SrCaNCl [R3m]; r2SCAN+rVV10; modulus of rigidity (G) 39 GPa; tensile modulus 95 GPa
P28S5 [Pc]; r2SCAN+rVV10; modulus of rigidity (G) 13 GPa; tensile modulus 34 GPa